DFT results

Ag4SnSe5 (#14) by r2SCAN+rVV10 -> mass density 7.11 g/cm3, energy above the convex hull of competing phases 36 meV atom⁻¹, cohesive energy 3.14 eV atom⁻¹, Fermi-level density of states 0.48 per eV per atom